DFT results

Crystal	Symmetry	Case	Functional	Result
Ta3VPt4	No. 42	-	r2SCAN	mean interatomic distance between tantalum and its 12 nearest neighbouring atoms 2.822 angstrom
ilmenite-type ZnTiO3	R-3	As substituting for Zn, 1 in 8	vdW-DF-cx	net magnetic moment of the simulation cell (spin only) 0.982 Bohr magnetons; maximum local spin moment 0.211 Bohr magnetons
CsK2PdF5	No. 127	neutral Cs antisite on the K site, 36-atom host supercell	HSE06	theoretical largest spacing between adjacent energy levels near the Fermi level 4.692 eV; theoretical ε(lowest unoccupied) − ε(highest occupied) 4.692 eV
Ti3Ru	No. 71	-	PET-OMAD-S (machine-learned potential)	lowest optical-branch frequency at the BZ center (negative for an imaginary mode) 155.9 cm⁻¹